{"formula": "Cs2PdSb2", "sg": "C2/c, No. 15", "case": "Pt_Pd, 1 in 6", "xc": "r²SCAN", "energy of substitution [eV]": 0.01}
{"formula": "V3GaC", "sg": "Cmcm, No. 63", "case": "Si_C, 1 in 6", "xc": "GGA-PBEsol", "energy of substitution [eV]": 3.45}
{"formula": "BaPbHf2O6", "sg": "Amm2", "case": "In substituting for Hf, 1 in 6", "xc": "GGA-PBEsol", "energy of substitution [eV]": 7.74}
{"formula": "Al5S8", "sg": "F-43m, No. 216", "case": "C_S (3-fold site), 1 in 32", "xc": "HSE", "energy of substitution [eV]": -0.79}